* 5-layer stack of WSe2 in AbA CaC BcB CaC AbA stacking, site order: bottom to top, uppercase = anion: rev-vdW-DF2 (remark: not checked against measurements) VBM relative to the vacuum level above -5.150 eV, conduction-band minimum (CBM) measured from the upper-surface vacuum level -4.090 eV